DFT results

1. CoCN₂ (R3̄m): GGA-PBEsol E_f 0.25 eV atom⁻¹
2. LuGa₂AlO₆ (R3̄): GGA-PBEsol E_f -2.52 eV atom⁻¹
3. Mg3Hf3Cu3Zn2In (Imm2): BEEF-vdW E_f -0.09 eV atom⁻¹
4. CsRb₅Cl₂Br₄ (C2/m): MACE-MPA-0 (machine-learned potential) E_f -1.94 eV atom⁻¹
5. CaZrTi2O7 (C2): DFT-LDA (remark: doubtful: it includes the strain energy of another functional's geometry) E_f -3.50 eV atom⁻¹ [expt.: CaZrTi2O7 (zirconolite, C2/c): formation enthalpy -3713.8 kJ/mol (298.15 K, oxide melt solution calorimetry)]
6. ScLa (P-3m1): GGA-PBEsol E_f 0.07 eV atom⁻¹
7. Al₂SeSI₂ (P1̄): r2SCAN+D3(BJ) E_f -1.08 eV atom⁻¹
8. CdCN₂ (R3̄m): r2SCAN meta-GGA E_f 1.95 eV atom⁻¹
9. SnSi₁₁ (P4̄m2): GGA-PBEsol E_f 0.05 eV atom⁻¹
10. Ni₂SnIn (P4/mmm): SevenNet-l3i5 (machine-learned potential) E_f -0.06 eV atom⁻¹
11. LuInTa2O8 (Cm): DFT-LDA (remark: doubtful: it includes the strain energy of another functional's geometry) E_f -3.10 eV atom⁻¹
12. MgCd₂ZnO₄ (R3m): GGA-PBEsol E_f -1.49 eV atom⁻¹
13. orthorhombic AgCNS: PET-OMAD-S+D3(BJ) (machine-learned potential) E_f 0.28 eV atom⁻¹ [expt.: AgCNS (thiocyanate, C2/c): formation enthalpy 21 kcal/mol (298 K)]
14. CdIn₂SiAs₃P (Cm): r2SCAN meta-GGA E_f -0.30 eV atom⁻¹
15. Y₂ScInN₄ (P4/mmm): GGA-PBEsol E_f -1.32 eV atom⁻¹
16. MgCd3O4 (Cmmm): GGA-PBEsol E_f -1.44 eV atom⁻¹
17. NaGaSe₂O₈ (C2/m): MACE-MPA-0 (machine-learned potential) E_f -1.23 eV atom⁻¹
18. TaRh (P4/mmm): DFT-LDA (remark: doubtful: it includes the strain energy of another functional's geometry) E_f -0.49 eV atom⁻¹
19. ZrTiZn (I4mm): DFT-LDA E_f -0.15 eV atom⁻¹
20. Sr₂LiO₂Br (R3̄m): r2SCAN meta-GGA E_f -2.55 eV atom⁻¹
21. Au4SiP (R-3m): optB88-vdW E_f 0.16 eV atom⁻¹
22. La4Ni2Zn2BC (I4/mmm): TM E_f -0.15 eV atom⁻¹
23. Cu2ZnGeTe4 (I-42m): PET-MAD-S 1.6 (machine-learned potential) E_f -0.24 eV atom⁻¹
24. Pb₅Si₃ (Amm2): MACE-MPA-0 (machine-learned potential) E_f 0.35 eV atom⁻¹
25. MgZrGa₂ (P4/mmm): DFT-LDA E_f -0.50 eV atom⁻¹
26. Rb₂Mg₂AsSb (P4mm): PET-MAD-S 1.6 (machine-learned potential) E_f -0.78 eV atom⁻¹
27. LiLuNiSn (F-43m): r2SCAN meta-GGA E_f -0.60 eV atom⁻¹
28. Li₆BiSb (Pmmn), 2 + 2 superlattice: WC (remark: doubtful: it includes the strain energy of another functional's geometry) E_f -0.62 eV atom⁻¹
29. B₇N₆Sb (R3m): rSCAN (remark: doubtful: it includes the strain energy of another functional's geometry) E_f -0.72 eV atom⁻¹
30. BaSr2Zn (P4/mmm): r2SCAN meta-GGA E_f -0.07 eV atom⁻¹
31. TaNbGe (Fmmm): optB86b-vdW E_f -0.34 eV atom⁻¹
32. BaSrCa₂Bi₂O (I4mm): r2SCAN meta-GGA E_f -1.78 eV atom⁻¹